formula & space group & case & theory & result \\
\hline
NbCo2Ag & Fm-3m & - & DFT-PBEsol & reflectance R at λ = 589 nm 56.01 %; refractive index at a wavelength of 589 nm 3.862; refractive index at a wavelength of 193 nm 1.018 \\
RhKGeS$_4$ & Imma & keeping the AgRhGeS$_4$ lattice & DFT-HSE06 & calculated smallest valence-to-conduction band gap at the same k-point 2.378 eV; median energy of optical transitions 5.767 eV \\
Ni$_9$LuLa$_2$ & R-3m & - & DFT-PBEsol & density of electronic states g(E) within roughly 0.4 eV on either side of the Fermi level 0.968 states/eV per atom \\
GaAg$_5$As & P4/mmm & - & rVV10 & density of electronic states g(E) within roughly 0.2 eV on either side of the Fermi level 0.340 states/eV per atom \\